formula; symmetry; method; remark; electron effective mass m* [m₀]
rhombohedral ZnAl4P4S; R3m, No. 160; DFT (r2SCAN); -; 0.35
orthorhombic Be2PdO4; Cmmm, No. 65; DFT (PBEsol); -; 0.63
Na2LiSe3; Cm; PBEsol+D3(BJ); -; 0.47
monoclinic BaCaH2O2At2; Cm, No. 8; DFT (PBEsol); -; 0.25
Na3BiS4; I-42m; hybrid DFT (HSE06); -; 0.63
monoclinic Lu4O4HF3; Pm, No. 6; DFT (PBEsol); doubtful; 1.36
triclinic MgCdSi2SbP3; P1, No. 1; DFT (r2SCAN); -; 0.33
cubic NbMnFeSn; F-43m, No. 216; HISS; -; 0.31
orthorhombic LaScInN3; Imm2, No. 44; DFT (r2SCAN); -; 0.25
monoclinic Cs2K2GaI5; C2, No. 5; DFT (PBEsol); doubtful; 0.67
Ga2SnI6; R3; SCAN+rVV10; doubtful; 0.84
rhombohedral RbSnP; R3m, No. 160; mBJ; doubtful; 0.44
MnPtBr6; R-3; DFT (r2SCAN); -; 1.32
orthorhombic ordered Sr0.75Ca0.25O; Cmmm, No. 65; r2SCAN+D3(BJ)-ATM; doubtful; 0.54
SiGe5P8; Cc; DFT (r2SCAN); -; 0.66
orthorhombic AgSbS2; Pnma, No. 62; rVV10; -; 0.34
hexagonal Ba2Mg2Bi2O; P63/mmc, No. 194; TASK; -; 0.31
trigonal Ag2InScO4; P-3m1, No. 164; DFT (PBEsol); -; 0.38
RbGaSbH; P3m1; WC; -; 0.06
orthorhombic Cd4MgSe4Te; Imm2, No. 44; HISS; -; 0.15
tetragonal MgBeSe2; I-42d, No. 122; DFT-LDA; -; 0.38
monoclinic CaPb2WO6; C2/m, No. 12; HSEsol; -; 0.76
rhombohedral Ba3Ca3Bi2SbH3; R32, No. 155; DFT (r2SCAN); -; 0.30
monoclinic Hg3SSe2; C2/c, No. 15; DFT (PBEsol); -; 0.25
orthorhombic ordered K0.75Rb0.25I; Cmmm, No. 65; DFT (r2SCAN); -; 0.34
CsGeP; P3m1; DFT (r2SCAN); doubtful; 0.32
Y2SSe2; Immm; mTASK; -; 0.53
tetragonal LiZn2GaS4; I-42m, No. 121; DFT (r2SCAN); -; 0.25
Zn5S2Se2Te; R3m; DFT (PBEsol); doubtful: the gap is so narrow that the bands may be inverted; 0.11
rhombohedral MgAsSe3; R-3, No. 148; r2SCAN+D3(BJ); -; 0.57
orthorhombic Ga4AlP4As; Imm2, No. 44; optB86b-vdW; -; 0.21
orthorhombic SrCaHf2O6; Imm2, No. 44; HSE03+SOC; -; 0.64